DFT results

| Crystal | Case | Functional | Remark | Result |
|---|---|---|---|---|
| non-crystalline HfO$_2$ with 6.7 surface OH groups per square nanometer | reaction [C6H6N]* + Hf(OiPr)4 → OiPr* + [C6H6N]Hf(OiPr)3 (Hf(OiPr)4 = tetraisopropoxohafnium) at a full inhibitor layer of aniline (bound by aniline + OH* → C6H6N* + H2O; 4.2 per nm²), less one molecule per cell,, simulation cell cross-section 1.19 nm² | ωB97M-V//r2SCAN+rVV10 | not checked against measurements; crowded by its periodic images; from a constrained structure, not a true saddle; one patch of a glass that a learned potential made | activation barrier from the adsorbed state 0.48 eV |
| clean TiN(100) | reaction ZnEt2 → ZnEt* + Et* (ZnEt2 = diethylzinc) at a full inhibitor layer of aniline (bound by aniline → C6H6N* + ½ H2; 4.5 per nm²), A = 1.78 nm², P = 10 Pa | transition-state theory on optB88-vdW//r2SCAN+rVV10 | not checked against measurements; with estimated vibrations | log10(k/s⁻¹) from the adsorbed state at 250 °C -6.8 |
| non-crystalline SiO$_2$ with 4.1 surface OH groups per square nanometer | reaction CCTBA → Co2(CO)5(C6H10)* + CO (CCTBA = dicobalt hexacarbonyl tert-butylacetylene) at a full inhibitor layer of (dimethylamino)trimethylsilane (bound by SiMe3(NMe2) + H* → SiC3H9* + C2H7N; 2.8 per nm²), A = 1.45 nm², P = 10 Pa | transition-state theory on rev-vdW-DF2//r2SCAN+rVV10 | not checked against measurements; from a constrained structure, not a true saddle; one patch of a glass that a learned potential made; the slab has a lower form; with estimated vibrations | Arrhenius activation energy at 250 °C, relative to the adsorbed state 4.34 eV; log10(k/s⁻¹) from the adsorbed state at 250 °C -27.2; log10 of the reactive sticking probability at 250 °C -42.0 |